Compound & Case & Method & Remark & Result \\
\hline
loss of one Cl atom from adsorbed WCl$_3$ to the W(110) surface, leaving WCl$_2$* and Cl* & - & RPBE//rev-vdW-DF2 & this method puts whole depositions too far uphill & ΔE$_r$ (each adsorbed species calculated separately) -0.68 eV \\
substitutional Cl on the O site in amorphous In-Zn-O (In:Zn = 2:1) & E$_F$ = E$_{CBM}$, μ referenced to ½Cl$_2$ and ½O$_2$ & HISS & a learned potential made the glass; not checked against measurements; some sites trap no further electrons & σ of the defect formation energy E^f over all sampled sites for q = +1 0.41 eV \\